Calculated properties

* AlN, substitutional silicon on the aluminum site paired with substitutional yttrium on the aluminum site, charge 0, spin 1/2, about C1 symmetry, nucleus: Al with 4 N at 1.86 to 1.96 Å, 2.97 Å from the atom with the most spin: HSE (remark: the isotropic part lacks core polarization) smallest-magnitude principal value of the ²⁷Al hyperfine tensor -0.53 MHz, intermediate-magnitude principal value of the ²⁷Al hyperfine tensor -0.72 MHz, ²⁷Al principal hyperfine constant Aii (largest in magnitude) 20.2 MHz
* α-Al₂O₃ (space group No. 167), substitutional calcium on the aluminum site paired with substitutional hafnium on the aluminum site, charge +2, spin 1, about C1 symmetry, nucleus: Al with 6 O at 1.79 to 2.16 Å, 5.86 Å from the atom with the most spin: HSE (remark: the isotropic part lacks core polarization) smallest-magnitude principal value of the ²⁷Al hyperfine tensor -11.5 MHz, intermediate-magnitude principal value of the ²⁷Al hyperfine tensor -12.1 MHz, ²⁷Al principal hyperfine constant Aii (largest in magnitude) -12.4 MHz